With rev-vdW-DF2, we obtain for CH3N on the Sc/Si-terminated ScSi(010) surface (c < a < b setting) a nearest-neighbour C_ads–Sc_surf distance of 2.67 Å, a nearest-neighbour H_ads–Sc_surf distance of 2.28 Å, a nearest-neighbour N_ads–Si_surf distance of 1.91 Å, a nearest-neighbour N_ads–Sc_surf distance of 2.13 Å, a maximum C-H bond length within the adsorbate of 1.14 Å and a d(C–N) in the adsorbate of 1.44 Å.